Calculated properties

compound; space group; theory; WF [eV]
Au8Ir(100) surface; I4/mmm; r2SCAN meta-GGA; 5.0
Fe7Sc3B2(10-11) surface; R-3m; r2SCAN meta-GGA; 3.4